DFT results

With PBE+D4, we obtain for monoclinic BiGaO$_3$ in C2/m, monoclinic (uniaxial strain ε = -0.8% along [001]) an average volume per atom of 13.5 Å3/atom. Calculations on B2 MgLi in Pm-3m with PBEsol (remark: without LO-TO splitting) yield a highest Γ-point phonon frequency of 323 1/cm.